Computed values

compound; space group; case; method; heat of formation [eV/atom]
K4IBr2Cl; I4/mmm; -; PBEsol; -1.76
Rb2Pb2Sn2O7; #147; -; PBEsol; -1.47
tetradymite-type Sb2SeTe2; #166; two-dimensional structure, thickness 1 layer; PET-OMAD-S+D3(BJ) (machine-learned potential); -0.05
TaNbAsP; #44; -; PET-OMat-S (machine-learned potential); -0.76